Calculated properties

Rb2VI5Br in Fmm2 was studied in r²SCAN+U+rVV10, where its mean Bader basin volume (Rb) equals 29.6 Å³, its mean Bader basin volume (V) equals 11.0 Å³, its mean Bader basin volume (I) equals 46.1 Å³ and its mean Bader basin volume (Br) equals 37.6 Å³.
Within DFT (r2SCAN), YZr₂Ti₂ in P4/mbm is found to have a largest spin moment within a sphere of 0.46 μB, a mean spin splitting in the top 1 eV of filled states of 0.029 eV, a mean spin splitting in the bottom 1 eV of empty states of 0.031 eV and a largest spin polarisation of a current of 8 %.
CsHoGeSe₃ in P2₁/m was studied in r²SCAN+rVV10, where its nearest neighbours (Ge–Se) equals 2.44 Å, its nearest neighbours (Ho–Se) equals 2.80 Å and its nearest neighbours (Cs–Se) equals 3.58 Å.
KBr₂Cl₄ in I-42d was studied in r²SCAN+rVV10, where its energy of formation equals -0.70 eV per atom.